Calculated properties

When ordered Y3Sc0.5Ga0.5N4 (C2/m, monoclinic) is calculated with DFT (PBEsol), the computed lowest direct band-gap energy E_dir is 0.585 eV.